Relaxed structures from a DFT study of Fe on Al's site at the Al core of the 90° Shockley partial in AlAs (F-43m)

They can include metastable forms and reference structures, such as a clean host or a free molecule. Learned potentials proposed many of the starting structures, and made any amorphous part.

The host after the guest has left (288 Al and 288 As atoms), relaxed in r2SCAN:
576
Lattice="19.6482 -19.728 0.0167 22.0094 19.728 -0.0284 0 0 16.0645" pbc="T T T"
As 20.452 -16.853 0.041
Al 22.741 -16.018 0.038
As 15.685 -13.56 0.029
As 22.639 -13.558 0.022
Al 18.008 -12.739 0.027
Al 24.92 -12.69 0.009
As 10.989 -10.275 0.033
As 17.98 -10.272 0.017
As 24.9 -10.245 0.003
Al 20.301 -9.452 0.011
Al 13.323 -9.445 0.012
As 20.341 -6.988 0.004
Al 15.714 -6.173 0.004
Al 29.547 -6.208 0.007
Al 8.625 -6.124 0.028
As 36.285 -3.788 0
As 8.552 -3.649 0.034
Al 3.828 -2.871 0.036
As 38.295 -0.433 -0.003
As 35.49 2.828 0.031
As 7.631 2.89 0.002
Al 37.808 3.701 0.015
As 30.656 6.111 0.024
As 16.732 6.197 -0.01
As 23.637 6.177 -0.005
Al 19.046 7.005 -0.008
Al 25.975 6.988 0.002
Al 32.995 6.957 0.011
As 19.058 9.456 0.001
As 26.005 9.455 0.004
Al 14.463 10.232 0.011
Al 21.367 10.281 0
Al 28.336 10.277 0.013
As 14.435 12.668 0.046
As 21.325 12.739 0.004
As 28.313 12.752 0.005
Al 16.725 13.499 -0.003
Al 23.635 13.562 0.003
As 23.528 16.021 0.005
Al 18.893 16.832 0
As 3.489 -0.419 0.112
Al 1.148 0.421 0.065
Al 8.035 0.44 0.072
Al 30.655 3.623 0.057
Al 31.939 -3.019 0.172
As 32.505 -0.615 0.666
As 34.765 -0.611 1.802
As 12.244 -3.617 1.903
As 28.823 -0.472 1.878
Al 24.381 0.428 1.926
Al 11.023 0.649 1.87
As 16.99 -16.846 2.045
Al 19.296 -16.018 2.046
As 19.178 -13.559 2.033
As 26.065 -13.516 2.004
Al 14.478 -12.775 2.037
Al 21.484 -12.736 2.028
As 14.476 -10.286 2.027
As 21.453 -10.276 2.017
As 28.335 -10.262 1.998
Al 16.811 -9.46 2.026
Al 30.653 -9.514 2.003
Al 9.826 -9.421 2.044
Al 23.757 -9.443 2.014
As 30.644 -7.089 2.002
As 16.856 -6.985 2.024
As 23.789 -6.988 2.003
As 9.835 -6.922 2.037
Al 19.195 -6.168 2.012
Al 26.1 -6.175 1.997
Al 12.184 -6.109 1.976
As 19.33 -3.701 2.01
As 26.196 -3.717 1.982
Al 35.153 -3.04 2.025
Al 14.663 -2.88 1.974
Al 21.675 -2.862 1.993
Al 28.511 -2.93 1.99
As 15.1 -0.421 2.022
As 22.016 -0.41 1.977
Al 17.477 0.43 1.998
Al 39.337 0.427 2.02
As 4.238 2.872 2.027
As 17.739 2.88 1.995
As 24.696 2.878 1.98
As 10.914 3.036 1.983
Al 34.202 3.571 2.028
Al 20.068 3.715 1.997
Al 27.077 3.668 1.989
Al 6.485 3.772 1.994
Al 13.234 3.787 2.033
As 27.144 6.142 2.002
As 34.152 6.075 2.014
As 13.285 6.214 1.999
As 20.169 6.172 2.005
Al 8.702 7.036 1.97
Al 15.6 6.993 2.01
Al 22.491 7.001 2.006
Al 29.492 6.951 2.038
As 15.607 9.431 2.02
As 29.513 9.441 2.021
As 22.521 9.463 2.012
Al 17.906 10.263 2.014
Al 24.844 10.285 2.014
As 17.862 12.713 2.022
As 24.816 12.753 2.016
Al 20.155 13.55 2.014
Al 27.138 13.587 2.019
As 20.041 16.006 2.015
Al 22.328 16.846 2.01
As 22.015 19.302 2.02
Al 32.939 -6.31 2.096
As 5.049 -3.67 2.051
Al 7.371 -2.797 2.076
Al 4.677 0.433 2.087
As 31.767 2.783 2.109
As 32.899 -3.887 2.206
As 7.092 -0.334 2.195
Al 31.073 0.401 2.349
As 11.804 -0.454 3.867
Al 27.731 0.388 3.88
As 15.679 -13.574 4.041
As 22.63 -13.568 4.037
Al 18.002 -12.749 4.038
Al 24.921 -12.734 4.031
As 10.992 -10.285 4.045
As 17.979 -10.283 4.029
As 24.883 -10.287 4.02
Al 20.299 -9.46 4.024
Al 27.183 -9.48 4.011
Al 13.317 -9.424 4.031
As 20.341 -6.997 4.014
As 27.181 -7.047 4.007
As 13.339 -6.927 4.013
Al 29.5 -6.328 4.009
Al 22.658 -6.162 4.008
Al 15.694 -6.134 4.025
As 29.495 -3.916 3.981
As 15.792 -3.652 4.024
As 22.784 -3.704 3.997
Al 3.796 -2.875 4.049
Al 11.158 -2.853 3.977
Al 18.183 -2.864 4.01
Al 25.108 -2.875 3.989
As 3.466 -0.42 4.043
As 18.516 -0.41 4.036
As 25.406 -0.422 3.964
As 38.127 -0.423 3.964
Al 1.126 0.417 4.041
Al 20.894 0.425 3.998
Al 35.737 0.402 3.973
As 28.224 2.825 4.013
As 14.332 2.892 4.004
As 21.199 2.876 3.997
As 35.456 2.852 4.023
As 7.549 3.025 4.034
Al 16.642 3.716 4.016
Al 23.547 3.703 3.996
Al 37.794 3.687 4.014
Al 9.817 3.857 4.048
As 16.721 6.165 4.018
As 23.649 6.168 4.006
As 9.848 6.277 3.983
Al 32.995 6.946 4.03
Al 12.156 7.029 4.012
Al 19.031 6.994 4.016
Al 25.989 6.983 4.014
As 19.049 9.448 4.024
As 12.153 9.455 4.007
As 26.024 9.46 4.017
Al 14.466 10.223 4.038
Al 21.357 10.278 4.02
Al 28.355 10.299 4.028
As 21.313 12.736 4.025
As 28.357 12.791 4.022
Al 16.713 13.522 4.039
Al 23.621 13.558 4.021
As 23.503 16.017 4.021
Al 18.869 16.851 4.014
As 20.448 -16.856 4.053
Al 22.741 -16.023 4.054
Al 8.677 -6.044 4.054
As 36.265 -3.756 4.074
As 8.696 -3.52 4.065
Al 14.076 0.454 4.074
Al 30.637 3.622 4.116
As 30.649 6.108 4.066
As 14.442 12.649 4.075
Al 31.718 -3.03 4.191
Al 8.04 0.635 4.316
As 31.217 -0.617 4.588
Al 10.337 0.63 5.495
As 28.907 -0.631 5.752
As 19.164 -13.573 6.049
Al 21.472 -12.749 6.046
As 14.494 -10.26 6.035
As 21.44 -10.289 6.035
As 28.331 -10.261 6.023
Al 23.743 -9.458 6.026
Al 30.645 -9.494 6.034
Al 16.824 -9.448 6.034
As 30.63 -7.069 6.038
As 16.866 -6.979 6.019
As 23.767 -7.005 6.019
Al 19.202 -6.165 6.02
Al 26.076 -6.205 6.015
Al 12.186 -6.094 6.043
As 26.15 -3.757 6.003
As 5.009 -3.711 6.046
As 19.336 -3.703 6.006
Al 28.472 -3.046 5.991
Al 21.679 -2.865 6.007
As 34.822 -0.456 6.029
As 22.021 -0.416 5.995
Al 24.365 0.425 6.001
Al 39.262 0.41 6.013
As 17.75 2.869 6.016
As 24.687 2.877 6.008
As 10.98 2.959 5.976
Al 20.073 3.703 6.01
Al 27.06 3.67 6.017
Al 13.262 3.765 6.018
As 27.141 6.144 6.026
As 13.293 6.202 6.006
As 20.174 6.163 6.017
As 34.203 6.157 6.038
Al 8.699 7.035 6.006
Al 15.599 6.999 6.031
Al 22.494 6.99 6.016
As 15.608 9.439 6.047
As 29.512 9.445 6.041
As 22.52 9.451 6.022
Al 17.904 10.275 6.034
Al 24.841 10.268 6.025
As 17.859 12.725 6.049
As 24.802 12.732 6.024
Al 20.148 13.569 6.03
Al 27.12 13.558 6.026
As 20.027 16.028 6.031
Al 22.317 16.859 6.026
As 21.995 19.316 6.016
As 16.956 -16.857 6.057
Al 19.271 -16.035 6.057
As 26.057 -13.519 6.055
Al 14.515 -12.736 6.052
Al 9.83 -9.428 6.056
As 9.84 -6.929 6.056
Al 32.926 -6.27 6.087
As 12.248 -3.598 6.055
Al 35.089 -2.913 6.07
Al 7.313 -2.824 6.061
Al 14.658 -2.809 6.06
As 6.761 -0.417 6.133
Al 4.482 0.414 6.092
Al 17.377 0.426 6.061
As 31.955 2.842 6.105
As 4.211 2.872 6.054
Al 34.28 3.685 6.066
Al 6.468 3.766 6.068
Al 29.488 6.958 6.066
As 32.872 -3.846 6.151
As 14.988 -0.355 6.174
Al 32.549 0.433 6.322
As 10.204 -0.416 7.747
As 25.579 -0.419 7.945
Al 28.049 0.348 7.908
Al 24.906 -12.705 8.049
As 17.977 -10.277 8.046
As 24.878 -10.264 8.039
Al 20.298 -9.455 8.043
Al 27.182 -9.464 8.03
Al 13.324 -9.447 8.048
As 13.368 -6.967 8.026
As 20.338 -6.991 8.033
As 27.182 -7.031 8.029
Al 29.489 -6.266 8.045
Al 15.716 -6.161 8.031
Al 22.658 -6.159 8.029
As 29.517 -3.849 8.034
As 15.852 -3.699 8.018
As 22.79 -3.697 8.017
Al 18.214 -2.874 8.021
Al 25.118 -2.851 8.011
Al 10.831 -2.803 7.963
As 18.59 -0.43 7.998
Al 20.914 0.425 7.995
As 28.272 2.816 7.994
As 7.627 2.88 8.036
As 21.206 2.877 8.016
As 14.414 3.02 8.021
Al 23.546 3.708 8.016
Al 9.87 3.791 7.986
Al 16.698 3.777 8.025
As 9.853 6.227 7.996
As 16.759 6.213 8.033
As 23.643 6.168 8.026
Al 12.156 7.011 8.014
Al 19.058 7.021 8.027
Al 25.981 6.973 8.033
As 12.155 9.441 8.016
As 26.004 9.441 8.036
As 19.067 9.469 8.036
Al 21.371 10.291 8.03
As 21.323 12.747 8.033
As 28.301 12.732 8.039
Al 23.63 13.565 8.032
As 23.516 16.023 8.028
Al 18.852 16.858 8.042
As 20.431 -16.861 8.068
Al 22.72 -16.027 8.071
As 15.681 -13.569 8.064
As 22.624 -13.569 8.056
Al 18.001 -12.745 8.059
As 10.992 -10.282 8.068
Al 8.608 -6.144 8.065
As 8.518 -3.682 8.071
As 36.231 -3.723 8.085
Al 31.77 -2.952 8.146
Al 3.812 -2.871 8.065
As 31.458 -0.586 8.139
As 3.457 -0.421 8.133
As 38.197 -0.417 8.051
Al 35.814 0.35 8.149
Al 1.113 0.412 8.073
Al 7.916 0.407 8.113
As 35.469 2.827 8.066
Al 30.671 3.58 8.102
Al 37.784 3.687 8.05
As 30.665 6.083 8.064
Al 32.996 6.947 8.054
Al 14.454 10.256 8.051
Al 28.333 10.261 8.05
As 14.417 12.695 8.087
Al 16.694 13.558 8.05
Al 13.968 0.627 8.271
Al 11.652 0.626 9.413
As 12.26 -3.583 9.907
Al 24.397 0.417 9.946
As 26.065 -13.525 10.038
As 28.337 -10.262 10.03
Al 30.654 -9.5 10.038
Al 23.749 -9.447 10.049
As 30.645 -7.078 10.036
As 16.859 -6.989 10.048
As 23.776 -6.993 10.04
Al 19.196 -6.169 10.042
Al 26.085 -6.18 10.035
Al 12.19 -6.078 9.999
As 19.334 -3.704 10.035
As 26.174 -3.727 10.027
Al 21.678 -2.861 10.023
Al 28.483 -2.926 10.029
Al 14.7 -2.83 10.005
As 28.821 -0.483 10.042
As 15.291 -0.434 10.041
As 22.035 -0.412 9.997
Al 17.561 0.418 10.029
Al 39.344 0.418 10.042
As 10.973 2.948 9.974
As 17.779 2.876 10.025
As 24.708 2.871 10.015
Al 20.087 3.715 10.027
Al 27.092 3.651 10.016
Al 6.48 3.758 10.016
Al 13.234 3.823 9.992
As 27.152 6.131 10.034
As 13.301 6.249 10.032
As 20.184 6.173 10.032
Al 8.705 7.034 9.996
Al 15.609 7.017 10.035
Al 22.499 7.003 10.033
As 22.525 9.464 10.039
Al 17.908 10.283 10.041
Al 24.845 10.285 10.041
As 17.862 12.731 10.045
As 24.813 12.75 10.042
Al 20.154 13.563 10.041
Al 27.132 13.583 10.048
As 20.04 16.015 10.035
Al 22.326 16.849 10.036
As 16.982 -16.852 10.077
Al 19.284 -16.024 10.078
As 19.175 -13.563 10.066
Al 14.478 -12.776 10.073
Al 21.48 -12.74 10.063
As 14.478 -10.287 10.061
As 21.446 -10.28 10.051
Al 16.812 -9.462 10.056
Al 9.83 -9.42 10.077
As 9.844 -6.92 10.067
Al 32.915 -6.202 10.11
As 5.036 -3.679 10.078
Al 7.355 -2.805 10.11
Al 35.109 -2.806 10.095
As 34.587 -0.432 10.097
Al 4.647 0.423 10.121
As 4.227 2.866 10.056
Al 34.219 3.555 10.083
As 34.158 6.068 10.056
Al 29.503 6.932 10.073
As 29.52 9.429 10.056
As 15.613 9.454 10.05
As 22.028 19.305 10.051
As 32.869 -3.763 10.175
As 31.806 2.735 10.15
As 7.03 -0.353 10.251
Al 31.236 0.304 10.329
As 11.812 -0.389 11.729
Al 35.915 0.379 11.923
Al 27.185 -9.481 12.04
As 27.184 -7.048 12.04
As 13.338 -6.921 12.037
Al 29.502 -6.326 12.042
Al 22.655 -6.16 12.046
As 29.496 -3.918 12.016
As 15.812 -3.68 12.043
As 22.777 -3.701 12.038
Al 18.198 -2.869 12.039
Al 25.1 -2.876 12.031
Al 11.196 -2.771 11.97
As 25.369 -0.422 12.02
Al 14.104 0.42 11.972
Al 20.951 0.427 12.03
Al 27.679 0.4 11.953
As 14.337 2.879 11.976
As 21.214 2.882 12.034
As 7.569 3.007 12.048
Al 16.638 3.71 12.014
Al 23.555 3.711 12.022
Al 9.848 3.823 11.979
As 16.728 6.162 12.037
As 23.654 6.176 12.036
As 9.857 6.256 11.997
Al 12.156 7.043 12.028
Al 19.036 6.992 12.036
Al 25.991 6.992 12.035
As 19.055 9.445 12.043
As 12.155 9.469 12.042
As 26.027 9.468 12.045
Al 21.361 10.278 12.046
As 21.319 12.735 12.047
As 28.364 12.799 12.049
Al 23.625 13.559 12.049
As 23.51 16.017 12.046
Al 18.891 16.856 12.048
As 20.451 -16.856 12.086
Al 22.744 -16.026 12.084
As 15.692 -13.563 12.075
As 22.633 -13.569 12.07
Al 18.009 -12.741 12.072
Al 24.924 -12.735 12.058
As 10.991 -10.287 12.079
As 17.983 -10.277 12.062
As 24.885 -10.287 12.052
Al 20.301 -9.456 12.059
Al 13.314 -9.419 12.059
As 20.339 -6.994 12.05
Al 15.7 -6.15 12.051
Al 8.686 -6.027 12.075
As 36.278 -3.736 12.059
As 8.723 -3.503 12.082
Al 3.802 -2.876 12.078
As 3.49 -0.42 12.103
As 18.617 -0.427 12.053
As 38.27 -0.417 12.059
Al 1.152 0.419 12.075
As 28.22 2.827 12.059
As 35.496 2.841 12.075
Al 30.652 3.572 12.14
Al 37.803 3.699 12.053
As 30.658 6.075 12.103
Al 32.996 6.941 12.059
Al 14.462 10.258 12.054
Al 28.36 10.306 12.053
As 14.436 12.692 12.074
Al 16.716 13.547 12.054
Al 31.719 -3.033 12.222
Al 8.054 0.612 12.329
As 31.25 -0.622 12.745
Al 10.4 0.672 13.396
As 28.932 -0.612 13.789
Al 13.244 3.769 13.947
Al 26.09 -6.199 14.049
As 26.171 -3.75 14.041
As 19.334 -3.705 14.047
Al 28.492 -3.024 14.011
Al 21.676 -2.864 14.047
As 34.91 -0.457 13.979
As 15.109 -0.429 14.034
Al 17.489 0.426 14.039
Al 24.33 0.444 14.034
As 17.74 2.877 14.036
As 24.679 2.892 14.044
As 10.969 2.987 13.974
Al 20.073 3.71 14.037
Al 27.045 3.704 14.032
As 13.296 6.203 14.024
As 20.172 6.168 14.046
Al 8.711 7.03 14.016
Al 15.599 7.003 14.037
Al 22.494 6.995 14.044
As 16.982 -16.848 14.096
Al 19.29 -16.024 14.094
As 19.175 -13.562 14.083
As 26.068 -13.518 14.082
Al 14.515 -12.734 14.079
Al 21.482 -12.741 14.078
As 14.492 -10.258 14.065
As 21.447 -10.281 14.068
As 28.341 -10.261 14.051
Al 16.825 -9.45 14.068
Al 30.653 -9.486 14.069
Al 9.83 -9.419 14.084
Al 23.752 -9.45 14.057
As 30.65 -7.056 14.071
As 16.866 -6.983 14.056
As 23.778 -6.997 14.053
As 9.842 -6.918 14.082
Al 32.952 -6.273 14.112
Al 19.201 -6.168 14.057
Al 12.187 -6.084 14.064
As 5.025 -3.702 14.077
As 12.248 -3.581 14.066
Al 14.671 -2.881 14.074
Al 35.151 -2.92 14.065
Al 7.339 -2.83 14.076
As 22.008 -0.414 14.058
Al 4.533 0.42 14.147
Al 39.384 0.428 14.051
As 4.231 2.875 14.084
Al 34.306 3.679 14.084
Al 6.489 3.767 14.074
As 27.135 6.169 14.055
As 34.203 6.152 14.071
Al 29.486 6.966 14.08
As 15.608 9.443 14.059
As 22.52 9.456 14.053
As 29.513 9.454 14.068
Al 17.91 10.262 14.051
Al 24.842 10.275 14.053
As 17.873 12.708 14.051
As 24.808 12.739 14.055
Al 20.162 13.556 14.058
Al 27.128 13.566 14.053
As 20.055 16.012 14.055
Al 22.341 16.852 14.061
As 22.076 19.314 14.07
As 32.925 -3.842 14.168
As 6.837 -0.417 14.199
As 31.97 2.814 14.175
Al 32.663 0.429 14.441
As 10.505 -0.34 15.809
Al 27.94 0.417 15.891
Al 25.122 -2.858 16.038
Al 10.883 -2.808 16.016
As 25.544 -0.412 15.967
Al 35.979 0.385 15.978
Al 14.454 0.656 16.048
As 28.249 2.859 16.015
As 14.319 3.031 16.033
Al 23.534 3.719 16.05
Al 9.853 3.814 15.975
Al 16.676 3.76 16.047
As 9.853 6.239 16.027
Al 12.161 6.999 16.036
As 12.16 9.429 16.048
Al 27.208 -9.44 16.057
As 13.363 -6.964 16.054
As 27.232 -6.992 16.058
Al 22.662 -6.158 16.062
As 15.849 -3.704 16.061
As 22.793 -3.695 16.053
As 29.615 -3.749 16.059
Al 18.215 -2.88 16.058
As 18.557 -0.428 16.057
Al 20.893 0.431 16.05
As 21.19 2.882 16.052
